Computed values

monoclinic zirconium oxide, O–Cl defect pair (Oᵢ–Cl_O), charge -2, spin 1/2, on the O site with 3 Zr at a mean 2.09 Å, about C1 symmetry, nucleus: Zr with 7 O at 2.05 to 2.28 Å, 5.63 Å from the atom with the most spin
functional: DD-PBE0 on HSE06 geometries
remark: hardly checked against measurements for such a metal; the orbital term is left out, and may be large; the isotropic part lacks core polarization
axial ⁹¹Zr hyperfine coupling b (A∥ = a + 2b): 0.26 MHz

zircon-type ZrSiO₄, vacancy–P defect pair (V_Si–P_Si), charge 0, spin 1/2, about Cs symmetry, nucleus: Zr with 8 O at 2.11 to 2.27 Å, 4.83 Å from the atom with the most spin
functional: DD-PBE0 on HSE06 geometries
remark: the isotropic part lacks core polarization
axial ⁹¹Zr hyperfine coupling b (A∥ = a + 2b): 0.02 MHz

hafnium zirconate [Pc], Sc–C defect pair (Sc_Hf–C_O), polar orthorhombic phase, Hf and Zr in alternate (001) planes, charge +2, spin 1/2, on the O site with 1 Hf and 2 Zr at a mean 2.11 Å, about C1 symmetry, nucleus: Zr with 6 O at 2.02 to 2.35 Å and 1 C at 2.22 Å, 2.22 Å from the atom with the most spin
functional: DD-PBE0 on HSE06 geometries
remark: the isotropic part lacks core polarization
axial ⁹¹Zr hyperfine coupling b (A∥ = a + 2b): -11.1 MHz